We ran DFT (r2SCAN) on tetragonal Rh8W [#139] and found that its absorption of a small sphere in water (400 to 700 nm) is 6.5 μm²/μm³ and its absorption of a small sphere in water (700 to 1350 nm) is 2.2 μm²/μm³.

We ran r2SCAN+rVV10 on InBi2 [P21/m] and found that its absorption of a small sphere in water (400 to 700 nm) is 12 μm²/μm³ and its absorption of a small sphere in water (700 to 1350 nm) is 3.0 μm²/μm³.

We ran DFT (r2SCAN) on monoclinic Rh2Zr6N [#12] and found that its absorption of a small sphere in water (400 to 700 nm) is 16 μm²/μm³ and its absorption of a small sphere in water (700 to 1350 nm) is 4.7 μm²/μm³.

When trigonal GaMo2Nb6 [#164] is calculated with DFT (r2SCAN), the absorption of a small sphere in water (400 to 700 nm) is 11 μm²/μm³ and the absorption of a small sphere in water (700 to 1350 nm) is 2.8 μm²/μm³.

When rhombohedral ZnPt2PdSc4 [#166] is calculated with DFT (r2SCAN), the absorption of a small sphere in water (400 to 700 nm) is 27 μm²/μm³ and the absorption of a small sphere in water (700 to 1350 nm) is 7.3 μm²/μm³.

When cubic CuPd2Ni [#225] is calculated with DFT (r2SCAN), the absorption of a small sphere in water (400 to 700 nm) is 17 μm²/μm³ and the absorption of a small sphere in water (700 to 1350 nm) is 3.3 μm²/μm³.

We ran DFT (r2SCAN) on hexagonal Sn5NiY3 [#189] and found that its absorption of a small sphere in water (400 to 700 nm) is 14 μm²/μm³ and its absorption of a small sphere in water (700 to 1350 nm) is 5.3 μm²/μm³.

We ran DFT (r2SCAN) on tetragonal CuMnZr6 [#139] and found that its absorption of a small sphere in water (400 to 700 nm) is 16 μm²/μm³ and its absorption of a small sphere in water (700 to 1350 nm) is 4.0 μm²/μm³.

We ran DFT (r2SCAN) on hexagonal Ti2Hf [#191] and found that its absorption of a small sphere in water (400 to 700 nm) is 13 μm²/μm³ and its absorption of a small sphere in water (700 to 1350 nm) is 3.9 μm²/μm³.

We ran DFT (r2SCAN) on CoPt2 [I4/mmm] and found that its absorption of a small sphere in water (400 to 700 nm) is 13 μm²/μm³ and its absorption of a small sphere in water (700 to 1350 nm) is 2.8 μm²/μm³.

We ran DFT (r2SCAN) on La6RuIr2Pd [R3] and found that its absorption of a small sphere in water (400 to 700 nm) is 14 μm²/μm³ and its absorption of a small sphere in water (700 to 1350 nm) is 5.8 μm²/μm³.

When cubic GaLa3 [#221] is calculated with DFT (r2SCAN), the absorption of a small sphere in water (400 to 700 nm) is 14 μm²/μm³ and the absorption of a small sphere in water (700 to 1350 nm) is 3.6 μm²/μm³.